Q: What does r²SCAN give for Hg5Zn2Se7 [I-4m2, tetragonal]?
A: The calculated E_gap is 0.00 eV.

Q: What does HSE06 give for Au2In2Sb [P-3m1, trigonal] (ε_[11-20] = -1.5%, uniaxial)?
A: The calculated E_gap is 0.00 eV.

Task: estimate the HSE06 result for KIBr2 [R-3m, rhombohedral].
Answer: calculated lowest direct bandgap 3.028 eV

Task: estimate the EAM (force field) result for Al5Ni [P4/mmm, tetragonal] (remark: without LO-TO splitting).
Answer: top zone-centre optical mode 292 1/cm

Task: estimate the MACE-MPA-0 (machine-learned potential) result for Na2CdGeS4 [I-4, tetragonal].
Answer: volume 25.7 Å^3/atom

Experiment gives FeSi (B20, P213) at ambient pressure a band gap of 0.06 eV (approximate value).
Q: What does MS2 give for FeSi [Pm-3m, cubic] (P = 3 GPa)?
A: The calculated E_gap is 0.00 eV.

Q: What does MACE-MPA-0 (machine-learned potential) give for TiS2 [Pa-3, cubic]?
A: The lowest Γ-point phonon frequency excluding acoustic modes (imaginary reported as negative) is -99.60 1/cm.

Q: What does LDA give for YMoB4 [P6/mmm, hexagonal]?
A: The electronic density of states near the Fermi level (within about 0.2 eV) is 0.287 states/eV per atom.

Task: estimate the PET-MAD-S 1.6 (machine-learned potential) result for V2BC [Amm2, orthorhombic].
Answer: ΔHf -0.65 eV atom⁻¹

Q: What does GGA-PBEsol give for SrSF [C2/m]?
A: The volume is 19.0 Å^3/atom.

Task: estimate the HISS+SOC result for ordered CaZnS1.5Se0.5 [Pm, monoclinic].
Answer: calculated lowest direct bandgap 2.976 eV

Task: estimate the GGA-PBEsol result for Sc3Se2S2 [C2/m, monoclinic] (biaxial ε∥ = +1%, (001) plane).
Answer: electronic density of states near the Fermi level (within about 0.2 eV) 0.286 states/eV per atom, strain energy Es 1.984 meV atom⁻¹ and direction-averaged in-plane stress σip (positive for tension) 1.515 GPa